Computed values

| compound | space group | system | functional | surface energy γ [J/m2] |
|---|---|---|---|---|
| tetragonal Sn5SbTe4 | I4/mmm | (001) face | r²SCAN | 0.18 |
| rhombohedral Ra3Lu4O9 | R-3 | (10-17) face | r²SCAN | 1.08 |